Computed values

[PBEsol] Ce2N2Se (P-3m1, #164): ΔHf = -1.70 eV per atom